First-principles data

The reaction Y* + 3 F* + 3 SiH4(g) → Y vacancy + YH3(g) + 3 SiH3F(g) at a top Y atom (originally bonded to 3 O and 3 F) on fluorinated (111) surface of cubic bixbyite Y2O3, 3.1 F atoms/nm² (1.94 nm² surface cell) was studied in ωB97M-V//r2SCAN+rVV10 (remark: r2SCAN+rVV10 missed its lab check on which materials etch), where its overall reaction energy per atom removed equals 12.82 eV.
the reactant complex of the gas-phase oxidative addition Rh(Me-amd)(CO)2 + HF → RhH(Me-amd)F(CO)2 (singlet; Me-amd: N,N'-dimethylacetamidinate) was studied in PBE0-D3(BJ)//ωB97X-D3(BJ) (remark: not checked against measurements), where its ΔH(298 K) relative to separated reactants equals -41.2 kJ mol⁻¹.
Within rev-vdW-DF2, an ordered monolayer of the amine C4H11N (R-NH2 → RNH2*, R = butyl) on clean rhenium (0001) surface (5.08 × 10¹⁴ molecules/cm², 1 per cell) (remark: this kind of calculation missed its lab check; such changes were mostly too negative) is found to have an overlayer-induced change in work function ΔW of -3.05 eV.
Within HSE06 on r2SCAN geometries, a Zn atom (bonded to 4 O; to 5 O without the defect; 3.35 Å from the defect) at an O vacancy with one H 2.1 Å away (charge -1; as H on metal; the missing O was bonded to 2 Ga and 1 Zn; the metals nearest to the vacant site are Ga at 1.4 Å, Ga at 1.4 Å, Zn at 2.1 Å, In at 3.1 Å and Zn at 3.1 Å) in amorphous InGaZnO_x (In/Ga/Zn molar ratio 1/1/2) (remark: such values missed their lab check; a learned potential made the glass; metals trap two of the electrons, and in HSE06 such forms are almost never as stable as charge +1) is found to have a ⁶⁷Zn quadrupole coupling C_Q (eQV_zz/h) of -19.2 MHz.